an optimally tuned hybrid with spin-orbit coupling predicts that BeHgSe2 (I-42d) has a theoretical electronic band gap of 2.05 eV.
DD-r2SCANH with spin-orbit coupling gives LaBa2SbO6 (R-3) a minimum direct energy gap less the fundamental gap with the dielectric-dependent hybrid DD-r²SCANH of 0.05 eV.
vdW-DF-cx predicts that Al2CaGe2 (P-3m1) has a magnetic moment per atom of 0.00 μB per atom.
G0W0@r2SCAN gives K3BiO3 (P213) (gap: G0W0) a theoretical lowest direct QP bandgap (G0W0, before subtracting the exciton binding energy) of 5.63 eV.
r2SCAN+rVV10 predicts that ordered Hg0.5Cd0.5Te0.5Se0.5 (R3m) (remark: without scattering by electrons) has a lattice thermal conductivity along the a axis at 300 K from the Boltzmann transport equation with r2SCAN of 0.97 W/mK, a b-axis lattice thermal conductivity at 300 K from the Boltzmann transport equation with r2SCAN of 0.97 W/mK, a phonon thermal conductivity along the c axis at 300 K from r2SCAN Boltzmann transport calculations of 0.68 W/mK, a Tr(κL)/3 of the isotopically pure material at 300 K (BTE, r2SCAN functional) of 0.88 W/mK and a lattice thermal conductivity along the most conductive direction at 300 K (BTE, r2SCAN) of 0.97 W/mK.
derived from AMSET without the carriers' screening of phonons (r2SCAN's bands fitted to HSE06's, with spin-orbit coupling), and from the phonons' Boltzmann equation (r2SCAN) gives SnBeAg2S4 (I-42m) a figure of merit zT at 600 K and optimal electron doping, with κl scaled from its 300 K value of 0.382.
DFT-r2SCAN predicts that MgSc3O (Pm-3m) has a r2SCAN λ⟨ω²⟩ with spin-orbit correction where applied of 186 meV² and an ω_log (r2SCAN, with any SOC correction) of 27.4 meV.
DFT-r2SCAN gives hafnium monoboride (Cmcm) a bulk modulus B of 203 GPa.